Calculated properties

Calculations on an ordinary bond between two Si atoms with extra O close to where SiO2 meets the (001) face of silicon (interface model 3) (Si side of interface 1, d = 1.6 Å) with r²SCAN (remark: one site in one model; a metastable level in HSE06; the defect moves or rebonds away from this site; the same calculation in HSE06 missed its lab check) yield an E(+2/+1) − E_V, with E_V of Si of 0.10 eV.
With HSE, we obtain for interstitial H near the interface of HfO2/SiO2 on Si(110) (2.7 Å into the amorphous SiO2 from interface 3, the second interface of SiO2 with HfO2, bonded to 1 O at charge +1, bonded to 1 Hf at charge -1) (remark: one site in one model; its depth differs with its charge; this method missed its lab check) an E(+1/-1) − E_V, with E_V of Si of 1.07 eV, a separation of the Si conduction-band bottom from the +1/-1 charge-state transition level, E_CBM − ε of 0.06 eV, a (+1/-1) charge transition level above the VBM of amorphous HfO2 of 3.65 eV, a thermodynamic transition level (+1/-1), energy below the conduction band minimum of amorphous HfO2 of 1.90 eV, a (+1/-1) charge transition level above the VBM of amorphous SiO2 of 4.48 eV and a thermodynamic transition level (+1/-1), energy below the conduction band minimum of amorphous SiO2 of 2.99 eV.